compound  space group  system  method  remark  substitutional energy [eV]
stannite Cu2CdSiTe4  I-42m  Sc substituting for Cd, 1 in 4  MS0  doubtful: it includes the strain energy of another functional's geometry  -0.74
trigonal Sb2 Si1 Zr6  P31m, No. 157  Nb<sub>Zr</sub> defect (12-fold site), 1 in 18  r2SCAN  -  0.74
tetragonal Al1 B2 Mn2  P4/mbm, No. 127  Ti<sub>Mn</sub> defect, 1 in 12  PET-OMat-S (machine-learned potential)  -  0.12
tetragonal Pt4 Sc5 Sn1  P4/mmm, No. 123  Ti<sub>Sc</sub> defect (site 3 of 3), 1 in 20  optB88-vdW  doubtful: it includes the strain energy of another functional's geometry  1.08
Hf3Ir5B2  P4/mbm  Co substituting for Ir (4-fold site), 1 in 20  r2SCAN  -  0.27
Pd13Ag3  Amm2  Au substituting for Pd (site 5 of 7), 1 in 26  r2SCAN+D3(BJ)-ATM  doubtful: it includes the strain energy of another functional's geometry  -0.23
monoclinic Mg2 Pb3 S5  C2/m, No. 12  Na<sub>Mg</sub> defect, 1 in 6  HSE06  doubtful: it includes the strain energy of another functional's geometry  1.27
monoclinic Na5 Np1 O6  C2/m, No. 12  K<sub>Na</sub> defect (site 3 of 3), 1 in 15  MACE-MPA-0 (machine-learned potential)  -  0.67
stannite-type Cu<sub>2</sub>ZnSnSe<sub>4</sub>  -  Li<sub>Sn</sub> defect, 1 in 4  r2SCAN+rVV10  -  -0.04
tetragonal Fe2 Ga1 Si1  P4/mmm, No. 123  Co<sub>Fe</sub> defect, 1 in 16  r2SCAN  doubtful  -0.80
C14 TiCr<sub>2</sub>  P6<sub>3</sub>/mmc, No. 194  Pt<sub>Cr</sub> defect (6-fold site), 1 in 24  PBEsol  -  -1.27
rock salt InAs  -  Ni<sub>In</sub> defect, 1 in 16  TM  doubtful: it includes the strain energy of another functional's geometry  0.20